Simulation summary

At the DFT (r2SCAN) level, rhombohedral YSbO3 in R3m shows an electron effective mass of 0.70 electron masses.

According to r2SCAN+U, BaFe4O7 in P63/m has an electron effective mass of 4.80 electron masses.

At the r2SCAN+rVV10 level, triclinic C15H10N2O in P-1 shows an electron effective mass of 10.00 electron masses.

At the DFT (r2SCAN) level, monoclinic Cm3Re2O10 in C2/m shows an electron effective mass of 4.00 electron masses.

According to DFT (r2SCAN), cubic RuSi64 in P-43m has an electron effective mass of 0.84 electron masses.

At the r2SCAN+rVV10 level, Cr2S2ICl in Pmm2 shows an electron effective mass of 0.65 electron masses.

At the DFT (r2SCAN) level, orthorhombic CoNiCa2N2 in Pmmm shows an electron effective mass of 0.32 electron masses.

According to r2SCAN+U, tetragonal MoTaFeO6 in P42nm has an electron effective mass of 2.90 electron masses.

According to DFT (r2SCAN), AgTeO3 in P21/c has an electron effective mass of 2.30 electron masses.

At the r2SCAN+rVV10 level, C14H20Br3IN2 in C2/c shows an electron effective mass of 32.00 electron masses.

According to DFT (r2SCAN), tetragonal Th2MnN4 in I4/mmm has an electron effective mass of 0.37 electron masses.

According to r2SCAN+rVV10, monoclinic ordered Sn0.5Ge0.5S2 in C2/m has an electron effective mass of 0.57 electron masses.